Simulation summary

Compound  Symmetry  Theory  Result
Sn2UTl3S6  C2/m  r2SCAN+rVV10 shifted to the HSE06 gap  RI at 589 nm (along c) 3.50; index of refraction for 589 nm light polarized perpendicular to the bc-plane 3.67; index of refraction for b-polarized light (589 nm) 3.73
TlNiC2O6  R-3  r2SCAN+U shifted to the HSE06 gap  ordinary index no at 589 nm (E ⊥ c) 2.24; RI at 589 nm (along c) 2.12
stannous fluoride  C2/m  r2SCAN+rVV10 shifted to the HSE06 gap  refractive index at 589 nm in a direction 23° from the a axis 1.85; index of refraction for b-polarized light (589 nm) 1.90; index of refraction at 589 nm for light polarized 59° from the c-axis 2.04
calcium diselenite  Pbcn  r2SCAN shifted to the HSE06 gap  RI at 589 nm (along a) 1.82; index of refraction for b-polarized light (589 nm) 1.89; RI at 589 nm (along c) 1.78
TlRb3I4  I4/mmm  r2SCAN+rVV10 shifted to the HSE06 gap  ordinary index no at 589 nm (E ⊥ c) 1.94; RI at 589 nm (along c) 1.92
Rb2TbDyS4  P2/m  r2SCAN+rVV10 shifted to the HSE06 gap  refractive index n for 589 nm light polarised normal to (001) 2.18; RI at 589 nm (along a) 2.29; index of refraction for b-polarized light (589 nm) 2.29
beta-BiKP2Se6  -  r2SCAN+rVV10 shifted to the HSE06 gap  refractive index at 589 nm in a direction 19° from the a axis 3.12; index of refraction for b-polarized light (589 nm) 3.20; index of refraction at 589 nm for light polarized 20° from the c-axis 3.21
MnO5S  P-1  r2SCAN+U shifted to the HSE06 gap  index of refraction at 589 nm for light polarized 25° from the c-axis 2.02; real part of the refractive index at 589 nm with the electric field 30° off the b axis 2.17; refractive index at 589 nm in a direction 56° from the a axis 2.24
Sr2Zn3(PO4)2(TeO3)2  P21/c  r2SCAN shifted to the HSE06 gap  n (λ = 589 nm, E nearly ⊥ ab) 1.78; refractive index at 589 nm in a direction 8° from the a axis 1.86; index of refraction for b-polarized light (589 nm) 1.88
Li4NBr  R-3m  r2SCAN shifted to the HSE06 gap  ordinary index no at 589 nm (E ⊥ c) 2.03; RI at 589 nm (along c) 2.10
CoCu2LaBa2O7  Pmmm  r2SCAN+U shifted to the HSE06 gap  RI at 589 nm (along a) 3.28; index of refraction for b-polarized light (589 nm) 3.68; RI at 589 nm (along c) 3.57
AmFe4Gd3O12  Pm  r2SCAN+U shifted to the HSE06 gap  real part of the refractive index at 589 nm with the electric field 10° off the b axis 2.16; refractive index at 589 nm in a direction 35° from the a axis 2.19; index of refraction at 589 nm for light polarized 36° from the c-axis 2.19
CoSr2F6  P2_1/c  r2SCAN+U shifted to the HSE06 gap  refractive index at 589 nm in a direction 28° from the a axis 1.48; index of refraction at 589 nm for light polarized 60° from the c-axis 1.50; index of refraction for b-polarized light (589 nm) 1.51
manganese sulfate  Cmcm  r2SCAN+U shifted to the HSE06 gap  RI at 589 nm (along a) 1.67; index of refraction for b-polarized light (589 nm) 1.68; RI at 589 nm (along c) 1.69
Bi2Ge2S5  P-3m1  r2SCAN shifted to the HSE06 gap + SOC  ordinary index no at 589 nm (E ⊥ c) 4.55; RI at 589 nm (along c) 4.76
CaPb(BO3)2  R-3  r2SCAN shifted to the HSE06 gap  ordinary index no at 589 nm (E ⊥ c) 1.97; RI at 589 nm (along c) 1.82